First-principles data

PBEsol run on CoNiAu2Sn8 (I4/mmm) finished: volume = 22.0 Å³/atom